* Ti$_3$ZnBi$_2$Sr$_2$O$_{12}$ in Cm, (001) facet: DFT-r2SCAN (remark: may be polar) surface formation energy 1.08 J m⁻²
* K$_2$Hf$_3$O$_8$ in P$\bar{1}$, (001) facet: DFT-r2SCAN surface formation energy 0.33 J m⁻²
* AlSi$_2$C$_2$N in R3m, (11$\bar{2}$0) facet: DFT-r2SCAN surface formation energy 2.83 J m⁻²
* Li5Ag4Sb3 in P3m1, (10-13) surface: DFT-r2SCAN surface formation energy 0.51 J m⁻²
* ZnCuS$_2$ in R3m, (10$\bar{1}$1) facet: DFT-r2SCAN surface formation energy 0.64 J m⁻²
* TiMg$_6$O$_8$ in Fm$\bar{3}$m, (211) facet: DFT-r2SCAN surface formation energy 2.05 J m⁻²
* GaSc$_3$N in Pm$\bar{3}$m, (210) facet: DFT-r2SCAN surface formation energy 1.91 J m⁻²
* YCoC in P42/mmc, (110) surface: DFT-r2SCAN surface formation energy 2.24 J m⁻²